Calculations on RbScCl2F2 (space group P4/mmm) (temperature: 300) with Boltzmann equation in PET-MAD, on a structure that the potential relaxed and DFT didn't yield a mean lattice thermal conductivity at 300 K by the Boltzmann equation in a learned potential of 2.58 W/(m K), a lattice thermal conductivity in its best direction at 300 K by the Boltzmann equation in a learned potential of 3.23 W/(m K), a lattice thermal conductivity in its worst direction at 300 K by the Boltzmann equation in a learned potential of 1.27 W/(m K), a ratio of the best direction's lattice thermal conductivity to the worst's at 300 K by the Boltzmann equation in a learned potential of 2.54, a mean lattice thermal conductivity with one isotope of each element at 300 K by the Boltzmann equation in a learned potential of 2.59 W/(m K) and a mean width of the phonons, as a share of their frequency, at 300 K by the Boltzmann equation in a learned potential of 5.1 %.

Experiment gives BeLiP (anti-PbFCl type, P4/nmm) a density of 1.98 g/cm³. Calculations on BeLiP (space group P-6m2, hexagonal) with HSE06 hybrid DFT yield a density of 1.75 g/cm³.

Calculations on Br12Li4MnZr2 (space group P-31m, trigonal) with a learned potential, quasi-harmonic to first order, on a structure that the potential relaxed and DFT didn't yield a mean linear thermal expansion at 300 K by a learned potential of 37.6 10⁻⁶/K, a mean Grüneisen parameter at 300 K by a learned potential of 1.89, a thermal pressure coefficient at 300 K by a learned potential of 3.00 MPa/K, a thermal expansion along a at 300 K by a learned potential of 29.7 10⁻⁶/K, a thermal expansion along b at 300 K by a learned potential of 29.7 10⁻⁶/K and a thermal expansion along c at 300 K by a learned potential of 53.2 10⁻⁶/K.

With HSE06 hybrid DFT, we obtain for β-O3Sb2 a magnetic moment of 0.00 μB per atom.